Simulation summary

r2SCAN gives Ga2Al7 (No. 71) a shear modulus G of 26 GPa and an E-modulus of 72 GPa.

HSE06 predicts that La5Y5Th5H4O20F6 (Cm) has an enthalpy of formation of -3.56 eV atom⁻¹.

r2SCAN gives Be5Ge2Si3N10 (No. 82) an enthalpy of formation of -1.14 eV atom⁻¹.

r2SCAN gives ZrNb3In10 (No. 38) a calculated band-gap energy of 0.00 eV.

r2SCAN gives Ti3Hg4B4 (P-3m1) a crystal density of 10.59 g/cc, a crystal binding energy relative to isolated atoms of 4.28 eV atom⁻¹ and an electronic density of states at the Fermi level N(E_F) of 0.436 per eV per atom.

r2SCAN predicts that WMoO6 (1 0 0) (No. 215) has an ionization potential (IP) of 7.76 eV.

r2SCAN+U predicts that Mn3In3TiSbO12 (No. 198) has a shear modulus G of 65 GPa and an E-modulus of 171 GPa.

PBEsol predicts that LaAc2GaN3 (No. 4) has a mean atomic volume of 19.4 Å^3/atom.

r2SCAN+rVV10 gives KNaTl2Te4 (No. 124) a magnetization M of 0.00 μB per atom.

r2SCAN gives ZnTaNbO6 (No. 60) a magnetization M of 0.00 μB per atom.

HSE06, as a correction to r2SCAN+rVV10 gives the (001) surface of Cd3(SH)S2Cl (P21/m) an IP (HSE06, most stable facet) of 6.73 eV and a HSE06 electron affinity of 3.96 eV.

r2SCAN+rVV10 predicts that Bi2MgO4 (No. 166) has a mean atomic volume of 14.7 Å^3/atom.

r2SCAN gives Mg2Ti3N2 (0001) (No. 194) (remark: on (0001), nearest to Mg) a dissociative adsorption barrier of gas-phase H2O (r2SCAN) of 0.29 eV, a ΔE‡_diss(H2O*, r²SCAN) of 0.67 eV and an E_TS for H2O dissociation in r2SCAN of 0.29 eV.

r2SCAN gives CaZrP2 (No. 164) a crystal density of 3.66 g/cc, a formation energy ΔE_cp relative to the most competing phases of 118 meV per atom, a crystal binding energy relative to isolated atoms of 5.01 eV atom⁻¹ and an electronic density of states at the Fermi level N(E_F) of 0.13 per eV per atom.

r2SCAN gives Ta3WSi2 (No. 42) a crystal density of 13.89 g/cc, a formation energy ΔE_cp relative to the most competing phases of 74 meV per atom, a crystal binding energy relative to isolated atoms of 7.35 eV atom⁻¹ and an electronic density of states at the Fermi level N(E_F) of 0.66 per eV per atom.

band alignment in G0W0 (on r2SCAN's bands) gives A-type Dy2O3 (0001) (remark: about 0.6 eV less on a face of like energy; 4f levels left out) an E_vac − E_VBM (G0W0, lowest-energy surface) of 7.67 eV and an EA (G0W0, most stable surface) of 1.27 eV.